revPBE gives Ag3NbSe4 in Ima2 (remark: doubtful: it includes the strain energy of another functional's geometry) a configurational energy (P-43m ordering taken as zero) of 218.9 meV atom⁻¹.